Computed values

Compound	Space group	System	Theory	Remark	Result
orthorhombic LaZnGe	Imma, #74	-	r2SCAN	-	electron-phonon resistivity at 300 K 63.2 uOhm cm
trigonal Ru₃Al₂Sn	P3̄m1, #164	with the lattice vectors of Fe₃Al₂Sn	PBEsol	-	lowest ω_opt(Γ) (< 0 if imaginary) 184.1 cm-1
orthorhombic Ba₂Pd₃Ga	Pmm2, #25	-	HSE06	-	N(E) within ~0.2 eV of EF 0.353 states/eV per atom; arithmetic mean of the Voigt and Reuss shear moduli 16.10 GPa; Young's modulus E in the Hill approximation 43.53 GPa; νH 0.352; polycrystalline longitudinal sound velocity 3.205 km/s; isotropic aggregate VS 1.530 km/s
orthorhombic InAlN₂	Pmm2, #25	-	PBEsol	-	K0 166 GPa
tetragonal CaAgCdSi₂	I4̄m2, #119	-	HISS	-	K0 72 GPa
Cd3Hg2Zn3S8	P3m1	-3% biaxial strain in the (0001) plane	PBEsol	-	volume per atom 21.9 Å³/atom
orthorhombic MnPt₅	Cmmm, #65	-	PBEsol	without LO-TO splitting	ω_max(Γ) 219 cm-1
triclinic CdAl₂SeTe₃	P1, #1	ε = +3% along [010], all other strain components zero	HSE06	-	computed band gap Eg 2.36 eV